Calculations on Br7Ce2Cs [No. 62] with r2SCAN+U yield an other spins edge below the valence band top of 1.17 eV and an other spins edge above the conduction band bottom of 0.86 eV.
Calculations on Pd6In2B [P4/mmm] with r2SCAN meta-GGA yield an absorption of a small sphere in water (400 to 700 nm) of 21 μm²/μm³ and an absorption of a small sphere in water (700 to 1350 nm) of 3.9 μm²/μm³.